DFT results

1. indium zirconium chloride (In2ZrCl6) [C2/m, #12], (001) slab, 5.7 Å film: PBEsol mean distance to the nearest neighbour 2.584 Å, distance between the film's outermost nuclei 2.817 Å, shortest distance between two atoms 2.457 Å
2. Rh2Co3 [R-3m]: r²SCAN density of states within about 0.2 eV of the Fermi level 1.002 states/eV per atom, spin polarisation near the Fermi level -64.70 %, largest spin moment on one atom 2.150 μB
3. FePd6Zn5 [C2/m], (100) surface, 13.0 Å film: HISS density of states within about 0.2 eV of the Fermi level 0.213 states/eV per atom, spin polarisation near the Fermi level 1.42 %, largest spin moment on one atom 3.640 μB
4. lanthanum scandium titanium oxide (La2ScTiO6) [P2_1/c, #14]: WC density of states within about 0.4 eV of the Fermi level 0.322 states/eV per atom, spin polarisation near the Fermi level 72.52 %, largest spin moment on one atom 0.680 μB
5. rubidium copper hafnium telluride (Rb2Cu2HfTe4) [C222, #21], Sb_{Te}, 1 in 16: ωB97X (remark: doubtful) calculated widest gap near the Fermi level 5.045 eV
6. La2Zr3Zn2 intermetallic [R3m, #160], (11-20) slab, 7.6 Å film: r²SCAN density of states within about 0.2 eV of the Fermi level 1.105 states/eV per atom
7. barium strontium scandium oxide (BaSr2Sc2O6) [I4/mmm, #139], (101) slab, 12.0 Å film: SCAN+rVV10 electron affinity 1.75 eV
8. rubidium cadmium tin chloride (Rb2CdSnCl6) [R-3, #148]: LDA hole mass (harmonic mean over directions) 0.710 m_e